Computed values

[r²SCAN] CaNi6Si4 in P-6m2: electron occupation of the 3d subshell per nickel atom = 8.9, occupied Ni 3d band center relative to the Fermi level = -2.55 eV, electron occupation of the 3p subshell per silicon atom = 3.1, occupied Si 3p band center relative to the Fermi level = -4.35 eV